DFT results

| Crystal | Space group | System | Functional | Defect formation energy [eV] |
|---|---|---|---|---|
| LaPdSb₂ | P4/nmm, no. 129 | neutral La-site vacancy (V_La), under lanthanum-rich conditions | r2SCAN+rVV10 | 4.62 |
| Ag2ZnGeS4 | Pmn21 | neutral Ge vacancy, Ge-rich | r²SCAN | 3.86 |
| D023 Pd₃In | - | neutral Pd-site vacancy (V_Pd), 4d position, fractional coordinates 0, 0.5, 0.25, Pd-rich chemical potential | r²SCAN | 1.12 |
| Sr₃CoRuO₆ | C2/c, no. 15 | neutral Sr-site vacancy (V_Sr), in the strontium-rich limit, 4e position at fractional coordinates 0, 0.11, 0.25 | r2SCAN+U | 5.73 |
| YMg₂ Laves phase | - | neutral Mg-site vacancy (V_Mg), 6h site at (0.83, 0.66, 0.25), Mg-rich conditions | r²SCAN | 1.50 |
| rhombohedral As₂Te₃ | - | neutral As-site vacancy (V_As), under arsenic-rich conditions | r2SCAN+rVV10 | 0.72 |
| LiPr₂(CN₂)₂F₃ | C2/c, no. 15 | neutral F-site vacancy (V_F), 8f position, fractional coordinates 0.19, 0.12, 0.37, fluorine-rich environment | r²SCAN | 6.49 |
| zircon ScVO₄ | - | neutral vanadium-site vacancy (v_V), under vanadium-rich conditions | r²SCAN | 13.54 |